| Compound | Symmetry | System | Functional | Remark | Result |
|---|---|---|---|---|---|
| monoclinic HfO2 | P21/c | N on O's site next to N on O's site, on the O site with 3 Hf neighbours at a mean 2.08 Å and the O site with 3 Hf neighbours at a mean 2.08 Å, net spin 0 μB at charge 0 and 1 μB at charge -1, in a metastable form at charge -1 | r2SCAN | it has rearranged away from the named sites; one charge is never the lowest (negative U); the host also self-traps holes; from an extrapolated curve; such barriers missed their lab check, and real ones can be far lower | Marcus capture barrier (hole capture at charge -1) 2.19 eV |
| amorphous In-Ga-Zn oxide (In:Ga:Zn = 2:3:1) | - | In atom (bonded to 6 O at 2.08 to 2.28 Å), defect-free, quenched sample 3 | r²SCAN with semicore states | such values missed their lab check, which had only other elements; a learned potential made the glass | quadrupole coupling C_Q of ¹¹⁵In 250 MHz |
| amorphous InGaZnO4 with 6.9 OH per nm² | - | band of the Si-N stretch of N bonded to two C and Si (mixed with the symmetric N-C stretch of CH3 bonded to N; one mode per cell) at the reacting site before the step O-H* + O-SiMe2(NMe2)* → (O)2SiMe2* + HNMe2 (earlier: SiMe2(NMe2)2 binds at O-H and loses NMe2 as HNMe2), 1.2 nm² cell | rev-vdW-DF2 | one small patch, and a learned potential made the glass | mean length of the stretching bonds 1.800 Å |
| dissociation of adsorbed CH3CH2I to adsorbed CH2CH2I and H on Mo(110) with 2.3 preadsorbed acetylacetonate ligands per nm² | - | 1.75 nm² cell, acac: acetylacetonate | r²SCAN+rVV10//rev-vdW-DF2 | the same calculation in rev-vdW-DF2 missed its lab check on clean surfaces' barriers; the layer has a lower arrangement that the search missed; the path may rise further; only an estimate, as no saddle converged; a reactant or product has no intact minimum; further bonds break past the saddle | activation barrier from the adsorbed reactant 0.18 eV |
| slab model of the monoclinic Hf0.5Zr0.5O2 (100) surface (P21/c, free-standing, 6 cation layers) | - | 27 Å² in-plane cell with alternate Hf and Zr layers, 1 O replaced by 1 × 2 F at each of the two surfaces | one-shot HSE06 on r²SCAN+rVV10 orbitals and geometries | this method missed its lab check; the k-mesh can miss a band edge | ionisation energy (from the bulk band edge, mean of both faces) 9.77 eV |
| gaseous W(CO)2(N2) | - | name: dicarbonyl(dinitrogen)tungsten | binary-encounter-Bethe (BEB) theory on G0W0 levels//ωB97X-D3(BJ) | not checked against measurements | peak total electron-impact ionization cross section 17.0 Å²; electron energy at the peak of the ionization cross section 76 eV |
| initially bare GaAs(110), after adsorbing 26.6 O per nm² | - | removal of one surface atom as GaO(g), 1.35 nm² cell | HSE06//r²SCAN+rVV10 | not checked against measurements; a rebuilt layer, which a real surface needn't reach; an upper bound | removal energy (at the easiest site found, with any ligands taken from the surface) 5.48 eV |
| Ti5Si3 film grown by thermal ALD from sequential Ti(C6H6)2 and SiH3Cl exposures, in that order, on Si/Ti-terminated Ti5Si3(0001) | - | doses: 10 Pa for 2 s then 100 Pa for 10 s, with 5 s purges | a mean-field microkinetic model on optB88-vdW//rev-vdW-DF2 (worse than guessing on published processes) | this model missed its lab check; growth from the precursor alone may be false; the model has no sink for the precursor's carbon, so any that stays limits growth; no growth of Ti5Si3; that may be false, as this functional puts deposition too far uphill | net Si growth per cycle (200 °C) -0.0096 atoms/nm²; net Ti growth per cycle (200 °C) -0.016 atoms/nm² |
| reaction Ir(EtCp)(cod)* + O* → Ir(cyclo[CH2CH2CHCHCH2CHCHCH])(EtCp)* + OH* on Ir(100) | - | cod: 1,5-cyclooctadiene | harmonic transition-state theory on rev-vdW-DF2 | this method missed its lab check on barriers; an adsorbate's ring lies on the surface, and has nearly left its metal | log10 of the backward rate constant in s⁻¹ (300 °C, per site at unit coverages) -21.8 |
| diffusion of the interstitial C along the coincidence interface of Al-terminated θ-CuAl2(001) with Ta-terminated WC-type TaN(0001) | - | 3:15 coincidence cell, rotation angle 15°, TaN strained by 0.1% and -3.7% | PBEsol | the same calculation in r2SCAN missed its lab check; an idealized interface; some host atoms leave their sites in the lowest form | migration barrier (along [010]) 1.21 eV; migration barrier (along [-100]) 1.21 eV; migration barrier in the easiest direction minus the bulk's 0.50 eV; migration barrier in the easiest direction minus the bulk's, plus the segregation energy -0.01 eV |
| amorphous In-Ga-Zn-O (In:Ga:Zn = 3:2:1) | - | O atom (bonded to 3 In and 1 Ga at 2.07 to 2.23 Å), pristine, quenched model 8 | LAK on r²SCAN geometries | such values missed their lab check; a learned potential made the glass; the sign means little, as η is near 1 | quadrupole coupling C_Q of ¹⁷O 1.99 MHz |
| wurtzite AlN | P63mc | Au on Al's site, charge +2, spin 1, about C3v symmetry, nucleus: N with 4 Al at 1.87 to 1.90 Å, 2.91 Å from the atom with the most spin, mean of 6 alike | HSE06 | - | isotropic ¹⁴N hyperfine coupling a 1.24 MHz; axial ¹⁴N hyperfine coupling b (A∥ = a + 2b) 1.09 MHz; quadrupole coupling eQVzz/h of ¹⁴N 0.10 MHz; net spin on the atom (in its Voronoi cell) 0.037 electrons; net s spin on the atom (in its PAW sphere) 0.001 electrons; net p spin on the atom (in its PAW sphere) 0.028 electrons |
| unmodified WO3(001) in the monoclinic phase | - | ordered monolayer of C6H6O (R-OH → RO* + H*, R = phenyl, H* on a surface anion), Γ = 3.69 molecules nm⁻², 2/cell | BEEF-vdW on rev-vdW-DF2 geometries | not checked against measurements; protons moved, so the layer isn't quite the equation's product | reaction energy per molecule (from the uncoated surface and the gas, negative if favourable) -0.82 eV |
| reaction of MoF5 with N2H4 to form Mo(NH2NH)F4 and HF in the gas phase | - | - | transition-state theory with Eckart tunneling on ωB97M-V//ωB97X-D3(BJ) | this method missed its lab check on rates; overstated, as the saddle lies below the reactants | log10 of the reaction probability per collision (100 °C, high-pressure limit) -0.9; log10 of the reaction probability per collision (200 °C, high-pressure limit) -2.0; log10 of the reaction probability per collision (300 °C, high-pressure limit) -2.7; log10 of the reaction probability per collision (400 °C, high-pressure limit) -3.1 |
| the reaction Ru(CO)5(g) + Al(CH3)3(g) → RuAl(s) + 3/2 C2H6(g) + 5 CO(g) | - | - | RPBE//rev-vdW-DF2 | this method missed its lab check, putting depositions too far uphill | electronic reaction energy 1.04 eV; reaction free energy with each gas at 1 bar (200 °C) -1.70 eV; reaction free energy with each gas at 1 bar (300 °C) -2.24 eV; reaction free energy with each gas at 1 bar (400 °C) -2.77 eV |
| Al2O3/Ge(001) | - | Ge atom (bonded to 1 F at 1.77 Å, 1 O at 1.89 Å and 2 Ge at 2.45 to 2.54 Å; bonded to the added F; 0.1 Å into the amorphous Al2O3 from the interface) at a Ge dangling bond (backed by three Ge) with added F (charge 0; 0.4 Å into the amorphous Al2O3 from the interface) in a stack | PBEsol ΔSCF on HSE06 geometries | atoms' shifts narrowly missed their lab check; one small model of the interface; the defect has rebonded away from its first site; includes this model's interface dipole | core-level Ge 2p binding-energy shift (relative to the mean line inside the Ge without the defect) 0.46 eV; initial-state part of the Ge 2p shift (relative to the mean line inside the Ge without the defect) 0.11 eV; final-state (screening) part of the Ge 2p shift (relative to the mean line inside the Ge without the defect) 0.35 eV |
| a-Ga-Zn-O (cation ratio Ga:Zn = 5:1) | - | O atom (bonded to 2 Ga and 1 Zn; 3.90 Å from the defect) at interstitial H (charge -1; as a hydroxyl; nearest metals Ga at 2.3 Å, Zn at 2.4 Å, Ga at 2.6 Å, Ga at 3.1 Å and Zn at 3.2 Å) | r2SCAN | such values missed their lab check; a learned potential made the glass; metals trap two of the electrons | quadrupole coupling C_Q of ¹⁷O 5.37 MHz; field-gradient asymmetry η 0.25 |
| zirconium diboride (ZrB2) | P6/mmm, no. 191 | Rh(B) center | optB86b-vdW on r²SCAN geometries | not checked against measurements; may not be converged with the cell's size | solution energy (against bulk Rh and bulk B) 4.23 eV |
| 4H-SiC | P63mc | Al on Si's site next to Be on Si's site, 4H polytype, charge 0, spin 1/2, on the hexagonal site of Si and the quasi-cubic site of Si, about Cs symmetry, nucleus: Si with 4 C at 1.87 to 1.90 Å, 1.87 Å from the atom with the most spin, mean of 2 alike, the lower in isotropic coupling's size of 2 such | r²SCAN on HSE06 geometries | the ground state is unsure; may be spin-contaminated; the isotropic part lacks core polarization | isotropic ²⁹Si hyperfine coupling a 14.0 MHz; axial ²⁹Si hyperfine coupling b (A∥ = a + 2b) -1.46 MHz |
| polar orthorhombic (Pca21) ZrO2 with Si on 3.12% of the cation sites and Ce on 3.12% of the cation sites | - | 0 GPa, Zr30SiCeO64 quasirandom supercell, single configuration | r²SCAN+rVV10 | not checked against measurements; uncertain, as one strain is very soft | Hill bulk modulus 166 GPa; Hill shear modulus 85 GPa |
| Cl-terminated Si0.5Ge0.5(100)-(2×1) with one Cl per dimer atom | - | etch step (*Si)SiCl3 + HCl(g) → *SiH + SiCl4(g) (HCl breaking the last Si-Si back bond; once the site has reacted with 2 HCl), initial-state bond distances at the Si site: 2.04, 2.04 and 2.04 Å to Cl, 2.38 Å to another Si, with the 2.38 Å bond breaking, surface cell of 1.22 nm² | HSE06-D3(BJ)//r²SCAN+rVV10 with a ωB97M-V cluster correction | not checked against measurements; includes the strain of a crowded layer; one random arrangement of the alloy | adsorption energy before reaction (negative if bound) -0.17 eV |
| zinc-blende InP | F-43m | vacancy of P next to interstitial H, charge +1, spin 1/2, about Cs symmetry, nucleus: P with 4 In at 2.54 to 2.56 Å, 2.56 Å from the atom with the most spin, mean of 2 alike | HSE06 | this charge is never the stable one; the isotropic part lacks core polarization | principal ³¹P hyperfine value (smallest in size) 102 MHz; principal ³¹P hyperfine value (middle in size) 105 MHz; principal ³¹P hyperfine value (largest in size) 171 MHz |
| single oxygen vacancy with 2 extra H near the amorphous SiO2/amorphous InGaZnO4 heterointerface (model 2) | - | at a depth of 1.2 Å in amorphous InGaZnO4 from interface 1 | HSE06 | one site in one model; the defect moves or rebonds away from this site; an unsure charge correction; a lower structure may be missing; the passivant doesn't stay bonded at the defect; not checked against measurements | binding energy (positive if bound) relative to 2 separate atoms of interstitial H 5.0 Å into the amorphous InGaZnO4 (Fermi level at the VBM of amorphous InGaZnO4) -0.28 eV; binding energy (positive if bound) relative to 2 separate atoms of interstitial H 5.0 Å into the amorphous InGaZnO4 (Fermi level at mid-gap of amorphous InGaZnO4) -0.28 eV; binding energy (positive if bound) relative to 2 separate atoms of interstitial H 5.0 Å into the amorphous InGaZnO4 (Fermi level at the CBM of amorphous InGaZnO4) -0.28 eV |
| amorphous In-Ga-Zn-O (In:Ga:Zn = 1:3:2) | - | O atom (bonded to 1 In and 2 Ga; 3.04 Å from the defect) at an O vacancy holding one H (charge +1; as H on metal; the missing O was bonded to 2 In and 1 Ga; nearest metals In at 1.9 Å, In at 2.1 Å, Ga at 2.8 Å, Zn at 3.3 Å and Ga at 3.4 Å) | r2SCAN | such values missed their lab check; a learned potential made the glass | quadrupole coupling C_Q of ¹⁷O 5.73 MHz; field-gradient asymmetry η 0.36 |
| amorphous In-Ga-Zn-O (In:Ga:Zn = 10:1:1) | - | In atom (with a share of the trapped electrons; neighbours O at 2.15, 2.16, 2.17 and 2.39 Å; nearest metal In at 2.96 Å; 2.18 Å from the defect) at an O vacancy holding one H (charge -1; as H on metal; the missing O was bonded to 3 In; nearest metals In at 1.8 Å, In at 2.2 Å, In at 2.2 Å, In at 2.9 Å and In at 3.6 Å) | LAK ΔSCF on r²SCAN geometries | not checked against measurements; a learned potential made the glass; it may ionize in a larger cell; metals trap two of the electrons, and in HSE06 such forms are almost never as stable as charge +1; without the cell's charged background, about 0.2 eV higher per unit of positive charge | core-level In 3d binding-energy shift (relative to its element's mean in the defect-free film) -0.56 eV |
| polar orthorhombic (Pca21) Hf0.5Zr0.5O2 with Sc on 12.5% of the cation sites and W on 6.25% of the cation sites | - | 0 GPa, Hf13Zr13Sc4W2O64 quasirandom supercell, single configuration | r2SCAN | - | mean static permittivity (at fixed strain) 25.1; static permittivity along the long axis a (at fixed strain) 20.8; static permittivity along b (at fixed strain) 27.7; static permittivity along the polar axis c (at fixed strain) 26.9 |
| reconstructed β-Ga2O3(010) surface, free of adsorbates | - | recoil ejection of Ga from the surface, PKA: Ga, 4 Ga-O bonds to the surface, depth 0.29 Å below the highest atom, recoil energy 20.55 eV at polar angle 50° from the outward normal, random unblocked azimuth, 1.37 nm² cell, 0 K, single MD trajectory | r²SCAN molecular dynamics | - | kinetic energy of the Ga along the normal (at 97.96 fs) 2.65 eV; kinetic energy of the Ga along the normal (at 117.53 fs) 2.20 eV; kinetic energy of the Ga along the normal (at 139.33 fs) 1.89 eV |
| gaseous HfCp2(NH2)2 | - | name: diamidobis(cyclopentadienyl)hafnium | G0W0@ωB97X-D3(BJ)//ωB97X-D3(BJ) | not checked against measurements | binding energy of occupied level 13 (counted from the highest, with levels of like energy grouped) 18.0 eV; binding energy of occupied level 14 (counted from the highest, with levels of like energy grouped) 22.5 eV; binding energy of occupied level 15 (counted from the highest, with levels of like energy grouped) 24.5 eV; binding energy of occupied level 16 (counted from the highest, with levels of like energy grouped) 26.9 eV; binding energy of occupied level 17 (counted from the highest, with levels of like energy grouped) 39.2 eV |
| intermediate in the aqueous oxidation of the Ga-As bond of Ga(OH)2(H2O)-AsH2 (a cluster model of GaAs) by H2O2 with H3O⁺ | - | 3 further explicit waters, etchant at 1 mol/L, its parts already together, multistep oxidation; at this point: with the bond whole and a new group other than water on the metal | B3LYP-D4/C-PCM | - | Ga-As distance (bond to the leaving group) 2.411 Å |
| hafnium silicate (HfSiO4) | I4_1/amd, no. 141 | Ti(Hf)-Al(Si) associate, charge 0, spin 1/2, about Cs symmetry, nucleus: Ti with 8 O at 1.93 to 2.31 Å, part of the defect, 2.12 Å from the atom with the most spin | HSE06 | - | net spin on the atom (in its Voronoi cell) -0.024 electrons; net s spin on the atom (in its PAW sphere) -0.001 electrons; net p spin on the atom (in its PAW sphere) -0.002 electrons; net d spin on the atom (in its PAW sphere) -0.023 electrons |
| INT2 for Zr–O bond cleavage in Zr(OH)3-OZr(OH)3 (ZrO2 cluster model) by aqueous HF2⁻ | - | 2 further explicit waters, etchant at 1 mol/L, a path on which the metal first binds the new group; at this point: with the bond whole and a new group other than water on the metal | ωB97M-V/SMD//B3LYP-D4 | - | Zr-O Wiberg bond order (bond to the leaving group) 0.97; intrinsic atomic orbital charge on the central Zr 1.74 e; intrinsic atomic orbital charge on the leaving O -0.85 e |
| a-In-Ga-O (cation ratio In:Ga = 2:1) | - | O atom (bonded to 2 In and 1 Ga at 1.86 to 2.15 Å), pristine, quenched model 5 | LAK on r²SCAN geometries | such values missed their lab check; a learned potential made the glass | quadrupole coupling C_Q of ¹⁷O 5.06 MHz |